First-principles data

| crystal | space group | system | method | energy relative to the Cm ordering with 54% unlike pairs [meV atom⁻¹] |
|---|---|---|---|---|
| ordered In0.25Al0.5Ga0.25As0.75Sb0.25 | Cm, monoclinic | 46% unlike-species pairs, Cm ordering | r2SCAN meta-GGA | 0.522 |
| ordered Ga0.5Al0.5BN2 | Cm, monoclinic | 46% unlike-species pairs, Cm ordering | PET-MAD-S 1.6 (machine-learned potential) | 46.30 |